DFT results

Calculations on the (112̄0) Ca₃MoO₆ surface [R3̄, #148] with band alignment (HSE06, as a correction to r2SCAN+rVV10) (remark: from the mean of two faces 0.7 eV apart; about 0.6 eV more on a face of like energy) yield a HSE06 conduction band offset relative to GaAs for the most stable surface of 1.69 eV.